Computed values

crystal, theory, Hirshfeld charge of Ir in the first reactant [e], second reactant's reacting O–H bond length [Å], Mayer bond order (MBO) of the reactive O–H bond in the second reactant, charge on the oxygen centre in the second reactant by Hirshfeld partitioning [e]
formation of IrH(CH3O)Cl(CO)3 from IrCl(CO)3 and CH3OH by gas-phase oxidative addition, ωB97X-D3(BJ), 0.00, 0.96, 0.98, -0.26